Formula	Symmetry	Theory	Bulk-to-shear modulus ratio	P-wave velocity VP [km/s]	Transverse elastic wave velocity vt [km/s]	Average sound velocity [km/s]	Debye characteristic temperature [K]	κ_min [W/(m·K)]
InAu2CuO6	C2/c	r2SCAN+rVV10	3.00	3.82	1.83	2.06	263	0.77